DFT results

P10 Sr11 [Immm]; r2SCAN+rVV10; conduction-band effective mass 0.79 m_e
S1 Se1 Zr1 [P6$_3$mc]; r2SCAN+rVV10; m$_e$* (∥ ab) 0.51 m_e; electron m* (∥ c) 28 m_e
Ac3 Fe1 Ga2 O9 [P-3m1]; r2SCAN+U; valence-band separation E$_{v1}$ − E$_{v2}$ within the VBM spin channel 0.28 eV
CaBiInCl6 [P-31c]; r2SCAN+rVV10 shifted to the HSE06 gap; refractive index in the long-wavelength limit 1.94; high-frequency relative permittivity 3.77; RI at 589 nm 2.02; long-wavelength birefringence 0.014; Δn(589 nm) 0.010; Abbe value 16
CaZn11 [I41/amd]; r²SCAN; Zn–Zn nearest-neighbor distance 2.55 angstrom; closest Ca–Zn contact distance 3.24 angstrom
Ni1 Rh1 Sc6 [I4/mmm]; r²SCAN; interband part of Im ε(ω) at a photon energy of 3 eV 9.3; interband part of Im ε(ω) at a photon energy of 5 eV 6.9
Au1 Ga2 Ni3 [P4/mmm]; r²SCAN; closest Ni–Ga contact distance 2.43 angstrom; closest Ni–Au contact distance 2.70 angstrom
Co2 Sc2 Ti1 [Immm]; r²SCAN; plasma frequency 2.61 eV; rms band velocity at the Fermi level 2.68 ×10⁵ m/s; resistivity–mean free path product (ρλ) 21.7 ×10⁻¹⁶ Ω m²; ω$_p$,min 1.50 eV; Drude plasma energy (maximum over directions) 3.40 eV; ρλ along the most favorable axis 14.9 ×10⁻¹⁶ Ω m²
Ge1 Ni1 Y1 [Pnma]; r²SCAN; R(450 nm) 40 %; R(550 nm) 43 %; R(633 nm) 46 %; R(650 nm) 47 %
Rh1 Sm3 [Pnma]; r²SCAN; DOS at E$_F$ 0.94 per eV per atom
C$_{12}$H$_8$Ca$_2$O$_6$ [P2$_1$/c]; r2SCAN+rVV10; electron effective mass at 2° from c* 2.5 m_e; electron effective mass at 2° from the a axis 20 m_e
NbO2Cl [Pnma]; r2SCAN+rVV10; effective hole mass for density of states calculations 7.2 m_e; N$_v$ at 300 K 4.8e+20 cm^-3; valence-band separation E$_{v1}$ − E$_{v2}$ 0.00 eV